Calculated properties

We ran r2SCAN molecular dynamics on one impact of a neutral 25 eV Ar atom on clean Si0.5Ge0.5(100)-p(2×2) surface with buckled dimers (incident along the normal, on a line that passes 0.68 Å from Ge 4.4 Å below the top and 1.25 Å from Si 5.8 Å below the top, slab at 0 K, depths below the host's highest atom, negative above it) (remark: one trajectory, not a mean) and found that its projectile kinetic energy E_k at time 38.1 fs is 18.65 eV, its projectile kinetic energy E_k at time 45.3 fs is 13.59 eV, its projectile kinetic energy E_k at time 54.7 fs is 2.17 eV, its projectile kinetic energy E_k at time 94 fs is 0.79 eV, its projectile kinetic energy E_k at time 215.2 fs is 0.03 eV and its projectile kinetic energy E_k at time 359.2 fs is 1.51 eV.